Calculated properties

We ran GGA-PBEsol on randomly distributed substitutional S on Si sites in cobalt disilicide (Fm-3m) (c = 2.9/100 per lattice site, or 4% relative to Si sites only) and found that its mass density is 5.11 g/cc and its volume dilatation referred to a perfect lattice of as many sites (uncertain by no less than 0.5 percentage points) is 0.0 %.
When an ordered monolayer of the phosphonic acid C6H2F5O3P (R-PO(OH)2 → RPO3H* + ½ H2, R = pentafluorophenyl) on bare NiAl(110) (4.33 molecules per nm², 2 per cell) is calculated with r2SCAN+rVV10 on rev-vdW-DF2 geometries (remark: not checked against measurements), the reaction energy per molecule relative to the uncoated surface and gas-phase molecules (negative = favorable) is -2.60 eV and the work function of the bare surface is 4.86 eV.
When the aqueous oxidation of the Si-Si bond of SiH(SiH3)2-SiH3 (a cluster model of silicon) by HO2⁻ (no further explicit waters, etchant at 1 mol/L, multistep oxidation) is calculated with DLPNO-CCSD(T)/CBS//B3LYP-D4 plus ωB97M-V/SMD solvation (remark: this method missed its lab check; with so few waters the separated reactants lie too high, so the etchant seems too reactive), the ΔG$_{RC}$ relative to isolated reactants (T = 25 °C) is 23.7 kJ/mol, the ΔG of the adduct intermediate with respect to the separate reactants at 25 °C is -2.1 kJ/mol, the ΔG‡ of TS2 measured from the separated reactants at 25 °C (Si–O formation with Si–Si and O–O scission) is 16.7 kJ/mol and the Gibbs free energy of the product complex relative to the separated reactants at 25 °C is -502.8 kJ/mol.
We ran r2SCAN on r2SCAN+rVV10 geometries on a C atom (in CH2O; bonded to 2 H and O, and to Rh of the surface) of the adsorbed product of the step OMe* → H2C=O* + H* (earlier: OMe is adsorbed alone) on bare Rh(111) slab (adsorption density 1.01 nm⁻²) (remark: the product may have lower forms) and found that its Bader effective charge of carbon in the ground state is 0.48 e, its C Bader charge (core-hole state, incl. hole charge) is -0.50 e and its core-hole-induced increase in the adsorbate's Bader electron count (overestimates CT) is 0.84.
When S on N's site next to a vacancy of Ga in wurtzite GaN (P63mc) (net spin 1 μB at charge -1 and 0 μB at charge -2) is calculated with DD-r2SCAN (remark: such values missed their lab check), the PL band width W(0 K) for electron capture by the -1 state is 0.43 eV and the emission FWHM at 0 K for hole capture in charge state -2 is 0.40 eV.
When the reaction Cu(P(CH3)3)(Cp)* → Cu(P(CH3)3)* + (Cp)* on Al-terminated θ-CuAl2(001) precovered with 16.4 H per nm² (slab area 1.83 × 10⁻¹⁴ cm² per cell) is calculated with rev-vdW-DF2 (remark: this method missed its lab check on clean surfaces' barriers; the surface itself rearranges; the layer rearranges into a higher form than its reference, and a lower one may exist; the saddle has no imaginary mode on a rigid slab; may include a further rebuilding of the surface), the E$_{TS}$ − E$_{IS}$, with the adsorbed reactant as initial state is 0.29 eV.
We ran LAK on r2SCAN geometries on an O atom (bonded to 2 In and 2 Zn; 3.78 Å from the defect) at interstitial H (charge +1; as a hydroxyl; nearest metals In at 2.6 Å, In at 2.6 Å, In at 2.7 Å, Zn at 2.8 Å and Zn at 2.9 Å) in indium zinc oxide (amorphous, 2 In per 1 Zn) (remark: such values missed their lab check; a learned potential made the glass) and found that its NQCC C_Q for ¹⁷O is 2.70 MHz.
We ran HSE on a Ge monovacancy in the vicinity of the Si$_{0.5}$Ge$_{0.5}$(001)/SiO$_2$ interface with Si$_{0.5}$Ge$_{0.5}$ epitaxially strained to Si (z = 3.7 Å into Si$_{0.5}$Ge$_{0.5}$, with z = 0 at interface 1, site surrounded by 1 Ge and 3 Si nearest neighbours) (remark: one site in one model) and found that its total spin moment in charge state -2 is 0.00 Bohr magnetons and its shortest Si–Si internuclear distance across the vacancy with defect charge q = -2 is 2.49 angstrom.
We ran ωB97M-V/SMD//B3LYP-D4 with no outer waters on [VO(C$_6$H$_4$O$_2$)(H$_2$O)$_3$] dissolved in water (distorted octahedral, doublet, ligand bound by 2 phenolic O; ligand, in any protonation state: catecholate) and found that its HOMO energy is -7.632 eV, its energy of the lowest unoccupied molecular orbital (which may be diffuse) is 0.572 eV, its Gibbs energy of solvation in a continuum solvent is -184.2 kJ/mol and its dipole moment μ is 14.42 D.
We ran r2SCAN ΔSCF on r2SCAN+rVV10 geometries on a Zn atom (in CH3Zn; bonded to C, and to 2 O of the surface) of the adsorbed product of the step O-H* + ZnMe2 → O-ZnMe* + CH4 on hydroxylated (0001) surface of wurtzite ZnO with 5.6 bridging OH groups per nm² (adsorption density 0.92 nm⁻²) (remark: its lab check passed, but had no case like this; the slab has an unscreened polarization field; the slab's own field lowers the top's lines by roughly 0.2 eV against the substrate's; the product may have lower forms) and found that its Zn 2p3/2 CLS relative to the substrate component is 0.78 eV and its Zn 2p3/2 BE shift from the substrate line (initial-state part only) is 0.84 eV.
We ran HSE06 ΔSCF on r2SCAN geometries on an O atom (of a hydroxyl; neighbours Ga at 1.96 Å (which has 5 O), Ga at 2.22 Å (5 O), In at 2.29 Å (4 O); H at 0.972 Å; 0.97 Å from the defect) at interstitial H (charge -1; as a hydroxyl; nearest metals Ga at 2.5 Å, Ga at 2.5 Å, Ga at 2.8 Å, In at 2.8 Å and In at 3.0 Å) in amorphous In-Ga-Zn oxide (In:Ga:Zn = 1:2:1) (remark: a learned potential made the glass; it may ionize in a larger cell; metals trap two of the electrons, and in HSE06 such forms are almost never as stable as charge +1; includes a lasting rearrangement of the glass; without the cell's charged background, about 0.2 eV higher per unit of positive charge) and found that its O 1s XPS binding energy shift vs. the mean over O atoms in the defect-free film is 1.63 eV.
When a shorted capacitor of polar (Pca21) Hf0.5Zr0.5O2 (111) between Pt(111) electrodes (6 cation planes thick, ordered alloy, fcc Pt strained to fit the film, abrupt single-domain model, polarization counted from cubic fluorite, with W in place of all the outermost cations and 1 O added for each outermost cation at its top interface) is calculated with TASK on r2SCAN+rVV10 geometries (remark: not checked against measurements; an electrode reconstructed; sensitive to spin), the polarisation-induced change in mean electron barrier Δφ$_n$ (both interfaces, up state minus down state) is -0.23 eV.
We ran LAK on r2SCAN geometries on a Zn atom (bonded to 4 O; to 5 O without the defect; 2.33 Å from the defect) at an O vacancy with one H 3.7 Å away (charge -1; as H on metal; the missing O was bonded to 1 In, 1 Ga and 2 Zn; the metals nearest to the vacant site are Zn at 1.6 Å, In at 2.0 Å, In at 2.2 Å, Zn at 2.3 Å and Ga at 3.0 Å) in amorphous In-Ga-Zn oxide (In:Ga:Zn = 4:2:3) (remark: such values missed their lab check; a learned potential made the glass; it may ionize in a larger cell; metals trap two of the electrons, and in HSE06 such forms are almost never as stable as charge +1) and found that its ⁶⁷Zn NQCC (C_Q) is 16.2 MHz.
We ran r2SCAN+rVV10 on a substrate-free HfO$_2$ film with a thickness of 8 cation layers, cut parallel to the (011) plane of the polar Pca21 crystal (c as the polar axis, uptake of 2 H$_2$O per surface plus transfer of 1 H⁺ from the positive to the negative surface, cell area 37 Å²) (remark: not checked against measurements; the bare film is only metastable) and found that its total adsorption energy E$_{ads}$ of H$_2$O per cell, referenced to the clean film (negative = exothermic) is -8.016 eV.
We ran HSE06 on r2SCAN geometries on Si (Fd-3m) with Cd on 1.56% of the Si sites (7.7×10²⁰ cm⁻³) (periodic array of neutral dopants, at the undoped r2SCAN lattice, no spin-orbit coupling) (remark: not checked against measurements) and found that its calculated host E$_g$ without dopants is 1.142 eV.
When a Rh atom occupying a Zr lattice site in monoclinic zirconia (charge 0, spin 1/2, about C1 symmetry, nucleus: O with 1 Rh at 1.97 Å and 2 Zr at 2.17 to 2.21 Å, 1.97 Å from the atom with the most spin) is calculated with HSE, the isotropic part of the ¹⁷O hyperfine tensor is -8.46 MHz, the axial component of the ¹⁷O hyperfine tensor, (A∥ − A$_{iso}$)/2 is -18.0 MHz, the ¹⁷O quadrupolar coupling constant C$_Q$ is -6.08 MHz, the nuclear quadrupole coupling asymmetry η is 0.38, the ∫(ρ↑ − ρ↓) dV over the atom's Voronoi cell is 0.102 electrons and the site-projected net spin of s character (PAW sphere) is 0.002 electrons.
We ran r2SCAN+rVV10 on the reaction N-H* + Sn(iPr)(NMe2)3 → N-Sn(iPr)(NMe2)2* + HNMe2 (first ligand exchange) on β-Si$_3$N$_4$(0001) with respective NH$_2$ and NH surface densities of 6.0 and 6.0 nm⁻² (simulation box cross-sectional area: 1.50 nm2) and found that its saddle-point distance R(H···N) of the bond formed in the reaction is 1.24 angstrom, its saddle-point distance R(Sn···N) of the bond formed in the reaction is 2.44 angstrom, its TS bond length of the scissile N-H bond is 1.38 angstrom, its TS bond length of the scissile Sn-N bond is 2.19 angstrom and its lower bound on the imaginary frequency of the transition state is 1073 1/cm.
We ran HSE06 on r2SCAN geometries on an O atom (bonded to 3 In and 2 Zn; 3.43 Å from the defect) at interstitial H (charge +1; as a hydroxyl; nearest metals Zn at 2.5 Å, In at 2.6 Å, In at 2.6 Å, In at 3.3 Å and Zn at 3.4 Å) in amorphous multicomponent oxide with In, Ga and Zn cations in a mole ratio of 4:1:1 (remark: such values missed their lab check; a learned potential made the glass) and found that its NQCC C_Q for ¹⁷O is -1.91 MHz.
When an N atom (bonded to C and N) of intact adsorbed 1,2,4-triazole on amorphous SiO2 with 4.1 F per nm² (coverage 0.69 per nm²) is calculated with HSE06 ΔSCF on r2SCAN+rVV10 geometries (remark: not checked against measurements; one small patch, and a learned potential made the glass; the surface is metastable, as it has a lower form), the core-level N 1s binding-energy shift (relative to N bonded to C and N in gaseous triazole) is 0.94 eV.
When O vacancy near the amorphous La$_2$O$_3$/amorphous SiO$_2$ interface (5.9 Å into the amorphous SiO2 from interface 1, total charge 0, reaction: Si-Si + H2 → Si-H + H-Si) is calculated with HSE06 + transition-state theory with a kT/h prefactor (remark: one path at one site in one model; not checked against measurements), the log₁₀ of the forward reaction rate (s⁻¹) including zero-point energy at 125 °C is -13.1, the log₁₀ of the forward reaction rate (s⁻¹) including zero-point energy at 400 °C is -2.2, the log10 of the reverse-reaction rate per second with zero-point vibrational energy correction, 125 °C is -18.5 and the log10 of the reverse-reaction rate per second with zero-point vibrational energy correction, 400 °C is -5.5.
When the reaction Zr-O + H2 → Zr-H + H-O of one molecule with one Zr-O bond in Zr$_2$Al$_2$O$_7$ (amorphous) (for a single typical 2.21 Å bond, target Zr 7-fold coordinated by O, leaving O attached to 2 Al and 1 Zr at 97° and 139° to the bond) is calculated with PBE0-D3(BJ) on r2SCAN+rVV10 geometries (remark: the same calculation in r2SCAN+rVV10 missed its lab check on reaction energies; a learned potential made the glass; other bonds change too; the search is unsure in glasses with a metal; the attacked bond doesn't fully break), the ΔE$_r$ with respect to the isolated gas molecule and the empty glass host (exothermic if < 0) is 1.84 eV.
We ran RPBE//r2SCAN+rVV10 on the removal of one surface atom as SiF2(g) on F/Si(111), coverage 7.8 F nm⁻², adsorbed on the clean 2×2 adatom/rest-atom reconstruction (periodic surface cell, 1.53 nm² in area) (remark: not checked against measurements; a rebuilt layer, which a real surface needn't reach; an upper bound) and found that its energy of removal at the most favourable site found, using surface ligands where any are needed is 1.52 eV.
We ran rev-vdW-DF2 on the reaction Ni(acac)* + H* → Ni* + Hacac* on Al-terminated Ni2Al3(10-11) (Hacac: acetylacetone (enol), acac: acetylacetonate) (remark: this method missed its lab check; the barrier may be far too high, as the path may not begin at the reactant's lowest pose; only an estimate, as no saddle converged) and found that its activation energy relative to the separately adsorbed reactants is 2.06 eV.
When the reaction Mo(N(CH$_3$)$_2$)4* → Mo(N(CH$_3$)$_2$)3* + N(CH$_3$)$_2$* on Mo(110) precovered with 14.3 Zn per nm² (slab area 1.75 × 10⁻¹⁴ cm² per cell) is calculated with optB88-vdW//rev-vdW-DF2 (remark: the same calculation in rev-vdW-DF2 missed its lab check on clean surfaces' barriers; DFT didn't follow the whole path), the E$_{TS}$ − E$_{IS}$, with the adsorbed reactant as initial state is 0.89 eV and the transition-state energy referenced to the vapour-phase reactant is -0.25 eV.